Q: What does BEEF-vdW, on RPBE's structures give for the (111) surface of CaYAl4 (F-43m)?
A: The E_ads(Cl) from BEEF-vdW is -2.62 eV.

Q: What does BEEF-vdW, on RPBE's structures give for the (12-32) surface of Au6Zn8Sn (R-3) (slab: large)?
A: The E_ads(Cl) from BEEF-vdW is -1.02 eV, the ΔE_OH* (BEEF-vdW) is -0.22 eV and the difference in adsorption energies (Cl minus OH) at the BEEF-vdW level is -0.80 eV.

Task: estimate the BEEF-vdW, on RPBE's structures result for Sr₃Al₃Si₂(010) surface (Cmcm).
Answer: E_ads(Cl) from BEEF-vdW -2.53 eV

Q: What does BEEF-vdW, on RPBE's structures give for the (010) surface of Hf3Ni4As4 (Pm) (slab: large)?
A: The E_ads(Cl) from BEEF-vdW is -2.34 eV.

Task: estimate the BEEF-vdW, on RPBE's structures result for LaMg₃Ru(101) surface (Pnma) (slab: large).
Answer: E_ads(Cl) from BEEF-vdW -2.53 eV